Calculated properties

tetragonal In2Fe2CSe (P4mm), Sb-for-Se substitution, 1 in 4 by PET-OMat-S (machine-learned potential) → energy of substitution 0.47 eV
monoclinic Al3N2As (Cm), S-for-As substitution, 1 in 5 by GGA-PBE → energy of substitution -1.18 eV
trigonal GaAlNP (P3m1), Pb-for-Ga substitution, 1 in 9 by PET-OMat-S (machine-learned potential) → energy of substitution 1.26 eV
Sn2SSe (R-3m), Sb substituting for Se, 1 in 7 by LDA (remark: doubtful) → energy of substitution 1.12 eV
bcc iron, substitutional Nb impurity, 1 in 32 by r²SCAN (remark: doubtful: it includes the strain energy of another functional's geometry) → energy of substitution -0.06 eV
cubic germanium nitride (I-43d), S-for-N substitution, 1 in 16 by MS2 (remark: doubtful: it includes the strain energy of another functional's geometry) → energy of substitution 2.58 eV
calcite-type aluminum orthoborate, Si-for-B substitution, 1 in 8 by r²SCAN → energy of substitution 3.68 eV
tetragonal TaRuCoAl (P4mm), Au-for-Ru substitution, 1 in 8 by r2SCAN+rVV10 → energy of substitution 1.70 eV
cubic spinel zinc gallate, Al-for-Zn substitution, 1 in 4 by GGA-PBEsol → energy of substitution -1.42 eV
monoclinic Hf6C5 (C2/m), B-for-C substitution (site 3 of 3), 1 in 15 by PET-OMAD-S (machine-learned potential) → energy of substitution 1.31 eV
rhombohedral SrPb3S2Se2 (R-3m), Ba-for-Sr substitution, 1 in 4 by GGA-PBEsol → energy of substitution 0.23 eV
rhombohedral Li16Nb2N8O (R-3), Na-for-Li substitution (next to 5 Li and 4 N), 1 in 16 by GGA-PBE → energy of substitution 1.50 eV